barium strontium oxide BaSrO₂ [R3̄m], H in an interstitial position by the study of a defect in DD-RSH-CAM (on r2SCAN's structures) => DD-RSH-CAM acceptor transition level of the defect relative to the valence band maximum 4.29 eV, deepest defect level from the nearest band edge (DD-RSH-CAM) 1.09 eV, DD-RSH-CAM donor ionization energy of interstitial hydrogen (level below E_C) 1.09 eV